Simulation summary

| Formula | Symmetry | Case | Functional | Density of states within about 0.4 eV of the Fermi level [states/eV per atom] |
|---|---|---|---|---|
| Ti2InN | No. 194 | - | optPBE-vdW | 0.543 |
| TaNi6Ga | No. 187 | neutral O interstitial, periodic cell with 24 atoms | PBEsol | 0.579 |